DFT results

rev-vdW-DF2 gives H adatom on Al-terminated Al3Ta(110) at an Al precoverage of 17.2 nm⁻² (1.4 nm² cell) a minimum adsorbate–surface H–Al distance of 1.79 Å.